## SrLaAlO4 (I4mm), neutral Al vacancy, Al-rich
r2SCAN results
E_form: 12.41 eV

## TiHf2O6 (Pbcn), ion: O, by: vacancy, directions: 3
r²SCAN (on a learned potential's structures, which DFT didn't relax again where its forces were small, with any size correction from that potential's own relaxations) results
remark: here with no correction for the supercell's size
oxygen vacancy migration energy for three-dimensional diffusion: 0.94 eV

## Li12K3RbSi4O16(101) (I4/m)
PBEsol results
remark: may be polar
specific surface energy: 0.68 J/m2

## Ag2TeBr6 (R-3)
r²SCAN+rVV10 results
compression modulus: 19 GPa

## MoFe2 Laves phase (P63/mmc)
r2SCAN results
minimum anti-site pair energy: 0.86 eV

## Ag2SiTe3 (Imm2)
r²SCAN+rVV10 results
compression modulus: 47 GPa

## Zn7CdP8Se8S16 (C2)
r²SCAN+D4 results
mass density: 3.80 g/cm³
energy relative to competing phases: 11 meV atom⁻¹

## ZnHg2S3(101) (Cc)
r²SCAN+rVV10 results
specific surface energy: 0.46 J/m2